Simulation summary

cubic ordered K0.25Rb0.75NaTe (space group P-43m)
functional: SevenNet-0+D3(BJ) (machine-learned potential)
remark: doubtful: the cell and its end members may not have kept one structure
alloy formation enthalpy from the F-43m parent compounds RbNaTe and KNaTe: 0.476 meV atom⁻¹